Simulation summary

r²SCAN gives Al2GeMgNa4O8 (Pc, monoclinic) a G of 38 GPa and a Young's modulus (Y) of 98 GPa.